- the reaction CH3C(C)C(CH)(CH3)O* → CH3C(C)C(C)(CH3)O* + H* on Ru(0001): harmonic transition-state theory on r2SCAN+rVV10//rev-vdW-DF2 (remark: the same calculation in rev-vdW-DF2 missed its lab check on barriers) decadic logarithm of the forward rate coefficient in s⁻¹ at 200 °C 11.7, decadic logarithm of the forward rate coefficient in s⁻¹ at 300 °C 12.0, decadic logarithm of the forward rate coefficient in s⁻¹ at 400 °C 12.2, log10 of the backward rate constant in site⁻¹ s⁻¹ at 300 °C and unit coverages 7.1
- splitting of surface-bound OH into adsorbed hydrogen and oxygen atoms on Mo(111): harmonic transition-state theory on RPBE//rev-vdW-DF2 decadic logarithm of the forward rate coefficient in s⁻¹ at 200 °C 4.2, decadic logarithm of the forward rate coefficient in s⁻¹ at 300 °C 5.7, decadic logarithm of the forward rate coefficient in s⁻¹ at 400 °C 6.8, log10 of the backward rate constant in site⁻¹ s⁻¹ at 300 °C and unit coverages 1.5